[r2SCAN] RaSr2Hg6As6 (P-31m): average volume per atom = 27 Å³/atom
[r2SCAN] Ba2CuCl6 (I4/mmm): crystallographic density Dx = 4.029 g/cm^3, average nearest-neighbour interatomic distance = 2.694 Å, a-axis lattice constant = 4.968 Å, cell length c = 18.40 Å, average first-shell bond length around the Cl site = 3.175 Å